AcNiSi2 (Cmcm) by DFT-r2SCAN => net magnetic moment μ 0.00 μ_B/atom
trigonal K₂B₃ON₃ (No. 150) by r²SCAN+rVV10 => enthalpy of formation -1.29 eV atom⁻¹